Computed values

We ran r2SCAN meta-GGA on Ga2Se2Te [I41md, tetragonal] (+1.5% biaxial strain parallel to (100)) and found that its total (electronic + ionic) dielectric constant is 8.7.

We ran GGA-PBEsol on Al2B4N5As [R3, rhombohedral] and found that its total (electronic + ionic) dielectric constant is 10.1.

We ran r2SCAN meta-GGA on TlTeS [P1, triclinic] (+0.75% biaxial strain parallel to (001)) (remark: doubtful) and found that its total (electronic + ionic) dielectric constant is 22.8.

We ran r2SCAN meta-GGA on silver tetracyanoborate (AgBC4N4) [P-43m, cubic] (+2.25% axial strain along [111] at fixed cross-section) and found that its total (electronic + ionic) dielectric constant is 3.1.

When Ga6InP7 [R3m, rhombohedral] (at p = 2 GPa) is calculated with r2SCAN meta-GGA, the total (electronic + ionic) dielectric constant is 11.4.

We ran GGA-PBEsol on Li2ZnSc2Se4S [Cm] and found that its total (electronic + ionic) dielectric constant is 8.7.

When AuCs5O2Te [P4/mmm, tetragonal] is calculated with GGA-PBEsol (remark: doubtful), the total (electronic + ionic) dielectric constant is 10.9.

We ran GGA-PBEsol on Na3HF2 [Immm, orthorhombic] (uniaxial strain ε = -0.8% along [001]) and found that its total (electronic + ionic) dielectric constant is 6.3.

When K2YTlI6 [R3] is calculated with GGA-PBEsol, the total (electronic + ionic) dielectric constant is 8.7.

We ran GGA-PBEsol on gamma-Y2Si2O7 [P21/c] and found that its total (electronic + ionic) dielectric constant is 9.8.

When MgLi2Br2Cl2 [Cmmm, orthorhombic] is calculated with r2SCAN+D3(BJ)-ATM, the total (electronic + ionic) dielectric constant is 11.1.

When GaCsTe2 [P-1, triclinic] is calculated with GGA-PBEsol, the total (electronic + ionic) dielectric constant is 9.2.

We ran GGA-PBEsol on Ga2AgCuBr8 [C2, monoclinic] (at p = 6 GPa) and found that its total (electronic + ionic) dielectric constant is 6.5.

We ran GGA-PBEsol on ScC3O6H3 [R3m, rhombohedral] (using the YC3O6H3 cell parameters) and found that its total (electronic + ionic) dielectric constant is 14.5.

When GaAlIn2P3As [Cm, monoclinic] (+0.5% biaxial strain parallel to (010)) is calculated with r2SCAN meta-GGA, the total (electronic + ionic) dielectric constant is 12.1.

When lithium silicofluoride (Li2SiF6) [P-31m, trigonal] (using the Li2TiF6 cell parameters) is calculated with r2SCAN meta-GGA (remark: doubtful: two programs disagree under PBEsol), the total (electronic + ionic) dielectric constant is 12.3.

We ran r2SCAN meta-GGA on InAl4Sb5 [I-4m2] (-2.4% biaxial strain in the (001) plane, other dimensions held) and found that its total (electronic + ionic) dielectric constant is 11.9.

We ran GGA-PBEsol on LiTiPtTl [F-43m] and found that its total (electronic + ionic) dielectric constant is 31.9.

When Au2SrBaSi4P6 [Pm, monoclinic] is calculated with GGA-PBEsol (remark: doubtful), the total (electronic + ionic) dielectric constant is 18.6.

When HgK2SiS3Se [Cm, monoclinic] is calculated with r2SCAN+D3(BJ)-ATM, the total (electronic + ionic) dielectric constant is 10.1.

When BeRb4As2 [R-3m, rhombohedral] is calculated with r2SCAN meta-GGA (remark: doubtful), the total (electronic + ionic) dielectric constant is 7.8.

We ran GGA-PBEsol on RbK2TlBr4 [P2/m] (+3.6% biaxial strain in the (001) plane) and found that its total (electronic + ionic) dielectric constant is 9.5.

We ran r2SCAN+D4 on rock-salt zinc monoxide (-1.5% axial strain along [111] at fixed cross-section) and found that its total (electronic + ionic) dielectric constant is 21.5. Measurements on unstrained ZnO (P63mc) find a static permittivity of 8.5 (300 K).

When AgYF4 [P4/mmm, tetragonal] is calculated with GGA-PBEsol, the total (electronic + ionic) dielectric constant is 9.5.